Computed values

crystal; space group; system; functional; remark; sole stable charge state q [e]
zinc-blende GaAs; -; As-site S adjacent to Ga-site In; HSE06; shallow levels aren't counted; 1
zinc-blende CdTe; -; Cd-site In adjacent to Cd-site Ag; HSE06; shallow levels aren't counted; 0
3C-GaP; -; P-site S; HSE06; shallow levels aren't counted; 1
alpha-GaN; -; H in an interstitial position adjacent to Ga-site Cd; HSE06; shallow levels aren't counted; 0
diamond cubic Si; Fd-3m; Ge on Si's site next to Sn on Si's site; HSE06; shallow levels aren't counted; 0
CuAu-type InGaAs2; -; In-site Si adjacent to In-site Si, ordered alloy; HSE06; shallow levels aren't counted; 2
beta-Ga2O3; C2/m; Ga-site Ge adjacent to Ga-site Ge; HSE06; shallow levels aren't counted; 2